Computed values

Y2IrAu3Al4 in P-4m2 by r²SCAN => permittivity at 633 nm (ε1) -5.5, permittivity at 633 nm (ε2) 13